Relaxed structures from a DFT study of the reaction C5H5* + H* → CpH (ligand's removal by adsorbed hydrogen; following CpH → C5H5* + H*) on bare Pt(111)

They can include metastable forms and reference structures, such as a clean host or a free molecule. Learned potentials proposed many of the starting structures, and made any amorphous part.

A slab (C5H6Pt64), relaxed in r2SCAN+rVV10 with the first 32 atoms held:
75
Lattice="11.1024 0 0 -5.5512 9.615 0 0 0 22.5" pbc="T T F"
Pt 0 1.603 6
Pt 2.776 1.603 6
Pt 5.551 1.603 6
Pt 8.327 1.603 6
Pt -1.388 4.006 6
Pt 1.388 4.006 6
Pt 4.163 4.006 6
Pt 6.939 4.006 6
Pt -2.776 6.41 6
Pt 0 6.41 6
Pt 2.776 6.41 6
Pt 5.551 6.41 6
Pt -4.163 8.814 6
Pt -1.388 8.814 6
Pt 1.388 8.814 6
Pt 4.163 8.814 6
Pt 1.388 0.801 8.266
Pt 4.163 0.801 8.266
Pt 6.939 0.801 8.266
Pt 9.715 0.801 8.266
Pt 0 3.205 8.266
Pt 2.776 3.205 8.266
Pt 5.551 3.205 8.266
Pt 8.327 3.205 8.266
Pt -1.388 5.609 8.266
Pt 1.388 5.609 8.266
Pt 4.163 5.609 8.266
Pt 6.939 5.609 8.266
Pt -2.776 8.012 8.266
Pt 0 8.012 8.266
Pt 2.776 8.012 8.266
Pt 5.551 8.012 8.266
Pt 0.006 0.017 10.531
Pt 2.78 0.003 10.504
Pt 5.56 0.021 10.523
Pt 1.375 2.407 10.513
Pt 4.181 2.398 10.52
Pt 6.957 2.408 10.543
Pt -0.002 4.807 10.483
Pt 2.789 4.81 10.486
Pt -4.158 7.217 10.502
Pt -1.38 7.209 10.492
Pt 1.401 7.222 10.488
Pt 4.174 7.221 10.495
Pt 8.334 0.037 10.561
Pt 9.71 2.377 10.597
Pt 5.588 4.792 10.551
Pt 8.31 4.786 10.559
Pt 2.789 1.612 12.777
Pt 1.419 4.031 12.782
Pt 4.122 4.041 12.758
Pt -1.288 4.068 12.761
Pt 0.028 6.425 12.786
Pt 2.798 6.424 12.792
Pt 5.56 6.443 12.791
Pt -2.74 6.46 12.785
Pt -4.137 8.806 12.796
Pt -1.377 8.81 12.785
Pt 1.397 8.761 12.763
Pt 4.198 8.789 12.795
Pt 0.072 1.594 12.923
Pt 5.531 1.584 12.852
Pt 8.389 1.6 12.97
Pt 6.959 4.066 12.951
H 0.294 1.551 14.451
C 6.064 1.918 14.84
C 7.435 1.351 14.941
C 6.248 3.393 14.923
C 8.385 2.416 14.991
C 7.644 3.695 14.979
H 7.619 0.347 15.303
H 5.464 4.053 15.273
H 5.279 1.467 15.445
H 9.383 2.335 15.398
H 8.065 4.608 15.381

A slab (C5H6Pt64), relaxed in r2SCAN+rVV10 with the first 32 atoms held:
75
Lattice="11.1024 0 0 -5.5512 9.615 0 0 0 22.5" pbc="T T F"
Pt 0 1.603 6
Pt 2.776 1.603 6
Pt 5.551 1.603 6
Pt 8.327 1.603 6
Pt -1.388 4.006 6
Pt 1.388 4.006 6
Pt 4.163 4.006 6
Pt 6.939 4.006 6
Pt -2.776 6.41 6
Pt 0 6.41 6
Pt 2.776 6.41 6
Pt 5.551 6.41 6
Pt -4.163 8.814 6
Pt -1.388 8.814 6
Pt 1.388 8.814 6
Pt 4.163 8.814 6
Pt 1.388 0.801 8.266
Pt 4.163 0.801 8.266
Pt 6.939 0.801 8.266
Pt 9.715 0.801 8.266
Pt 0 3.205 8.266
Pt 2.776 3.205 8.266
Pt 5.551 3.205 8.266
Pt 8.327 3.205 8.266
Pt -1.388 5.609 8.266
Pt 1.388 5.609 8.266
Pt 4.163 5.609 8.266
Pt 6.939 5.609 8.266
Pt -2.776 8.012 8.266
Pt 0 8.012 8.266
Pt 2.776 8.012 8.266
Pt 5.551 8.012 8.266
Pt 0.001 0.007 10.512
Pt 1.381 2.398 10.515
Pt 4.192 2.383 10.55
Pt 6.941 2.397 10.547
Pt -0.004 4.789 10.501
Pt 2.767 4.786 10.495
Pt 5.569 4.795 10.524
Pt 8.321 4.789 10.535
Pt -1.384 7.204 10.492
Pt 1.39 7.21 10.481
Pt 4.16 7.204 10.492
Pt 6.939 7.205 10.502
Pt -2.778 9.607 10.501
Pt 5.553 0.025 10.557
Pt 8.331 0.026 10.558
Pt 9.689 2.384 10.572
Pt 0.026 1.531 12.842
Pt 2.766 1.564 12.785
Pt 1.427 4.009 12.835
Pt 4.125 4.033 12.759
Pt -1.372 4.058 12.8
Pt -2.776 6.413 12.793
Pt -0.002 6.41 12.782
Pt 2.785 6.389 12.787
Pt 5.551 6.407 12.793
Pt 1.394 8.702 12.756
Pt -4.162 8.785 12.804
Pt -1.421 8.763 12.786
Pt 4.198 8.755 12.789
Pt 5.51 1.555 12.947
Pt 6.934 4.036 12.87
Pt 8.345 1.54 12.956
H 0.031 3.185 13.678
C 5.738 2.474 14.932
C 8.096 2.461 14.941
C 6.922 3.369 14.853
C 6.171 1.112 14.972
C 7.65 1.104 14.976
H 4.775 2.821 15.284
H 9.057 2.798 15.307
H 5.589 0.288 15.365
H 8.22 0.274 15.373
H 6.925 4.268 15.467

A slab (C5H6Pt64), relaxed in r2SCAN+rVV10 with the first 32 atoms held:
75
Lattice="11.1024 0 0 -5.5512 9.615 0 0 0 22.5" pbc="T T F"
Pt 0 1.602 6
Pt 2.776 1.602 6
Pt 5.551 1.602 6
Pt 8.327 1.602 6
Pt -1.388 4.006 6
Pt 1.388 4.006 6
Pt 4.163 4.006 6
Pt 6.939 4.006 6
Pt -2.776 6.41 6
Pt 0 6.41 6
Pt 2.776 6.41 6
Pt 5.551 6.41 6
Pt -4.163 8.814 6
Pt -1.388 8.814 6
Pt 1.388 8.814 6
Pt 4.163 8.814 6
Pt 1.388 0.801 8.266
Pt 4.163 0.801 8.266
Pt 6.939 0.801 8.266
Pt 9.715 0.801 8.266
Pt 0 3.205 8.266
Pt 2.776 3.205 8.266
Pt 5.551 3.205 8.266
Pt 8.327 3.205 8.266
Pt -1.388 5.609 8.266
Pt 1.388 5.609 8.266
Pt 4.163 5.609 8.266
Pt 6.939 5.609 8.266
Pt -2.776 8.012 8.266
Pt 0 8.012 8.266
Pt 2.776 8.012 8.266
Pt 5.551 8.012 8.266
Pt 5.553 0.013 10.49
Pt 8.341 0.002 10.486
Pt -1.38 2.406 10.494
Pt 1.393 2.407 10.501
Pt 4.177 2.405 10.511
Pt 6.95 2.415 10.503
Pt 0.006 4.808 10.502
Pt 2.792 4.803 10.512
Pt 5.558 4.823 10.542
Pt -4.155 7.213 10.545
Pt 1.391 7.217 10.492
Pt 4.184 7.201 10.526
Pt -2.78 4.837 10.563
Pt -1.408 7.193 10.551
Pt -5.517 9.598 10.556
Pt -2.795 9.599 10.553
Pt -1.293 8.852 12.749
Pt 0.006 1.638 12.796
Pt 2.785 1.642 12.775
Pt 5.578 1.57 12.833
Pt 8.37 1.595 12.788
Pt -1.345 3.987 12.793
Pt 1.4 4.015 12.801
Pt 4.13 4.026 12.835
Pt 6.985 3.964 12.801
Pt 0.061 6.402 12.785
Pt 2.772 6.414 12.793
Pt 1.413 8.816 12.787
Pt 4.117 8.835 12.765
Pt 5.528 6.42 12.864
Pt -4.151 8.873 12.95
Pt -2.71 6.394 12.955
H 5.563 3.197 13.694
C 7.474 6.168 14.936
C 6.101 6.739 14.85
C 6.292 8.212 14.935
C -2.673 7.231 14.97
C -3.413 8.51 14.968
H 7.659 5.169 15.308
H 5.515 8.874 15.296
H -1.67 7.147 15.368
H -2.984 9.424 15.359
H 5.322 6.288 15.462

A slab (C5H6Pt64), relaxed in r2SCAN+rVV10 with the first 32 atoms held:
75
Lattice="11.1024 0 0 -5.5512 9.615 0 0 0 22.5" pbc="T T F"
Pt 0 1.603 6
Pt 2.776 1.603 6
Pt 5.551 1.603 6
Pt 8.327 1.603 6
Pt -1.388 4.006 6
Pt 1.388 4.006 6
Pt 4.163 4.006 6
Pt 6.939 4.006 6
Pt -2.776 6.41 6
Pt 0 6.41 6
Pt 2.776 6.41 6
Pt 5.551 6.41 6
Pt -4.163 8.814 6
Pt -1.388 8.814 6
Pt 1.388 8.814 6
Pt 4.163 8.814 6
Pt 1.388 0.801 8.266
Pt 4.163 0.801 8.266
Pt 6.939 0.801 8.266
Pt 9.715 0.801 8.266
Pt 0 3.205 8.266
Pt 2.776 3.205 8.266
Pt 5.551 3.205 8.266
Pt 8.327 3.205 8.266
Pt -1.388 5.609 8.266
Pt 1.388 5.609 8.266
Pt 4.163 5.609 8.266
Pt 6.939 5.609 8.266
Pt -2.776 8.012 8.266
Pt 0 8.012 8.266
Pt 2.776 8.012 8.266
Pt 5.551 8.012 8.266
Pt 0 0.009 10.532
Pt 1.37 2.39 10.518
Pt 4.189 2.38 10.55
Pt 6.947 2.394 10.543
Pt -0.005 4.79 10.489
Pt 2.776 4.786 10.487
Pt 5.567 4.79 10.525
Pt 8.314 4.784 10.526
Pt -1.384 7.201 10.492
Pt 1.389 7.208 10.482
Pt 4.161 7.207 10.492
Pt 6.937 7.207 10.502
Pt -2.778 9.608 10.504
Pt 5.553 0.026 10.555
Pt 8.327 0.024 10.562
Pt 9.7 2.368 10.586
Pt 2.754 1.582 12.781
Pt -1.343 4.034 12.763
Pt 1.392 3.991 12.792
Pt 4.117 4.029 12.761
Pt -2.771 6.403 12.788
Pt 0 6.38 12.785
Pt 2.776 6.38 12.786
Pt 5.548 6.399 12.79
Pt 1.389 8.697 12.754
Pt 4.192 8.748 12.785
Pt -4.16 8.776 12.796
Pt -1.417 8.758 12.78
Pt 0.033 1.573 12.935
Pt 5.512 1.55 12.945
Pt 6.938 4.032 12.867
Pt 8.366 1.56 12.959
H 0.171 1.547 14.473
C 6.921 3.372 14.849
C 5.743 2.466 14.926
C 8.103 2.474 14.938
C 6.188 1.108 14.967
C 7.667 1.113 14.974
H 4.778 2.805 15.281
H 9.062 2.82 15.299
H 5.613 0.28 15.36
H 8.244 0.288 15.372
H 6.915 4.269 15.465
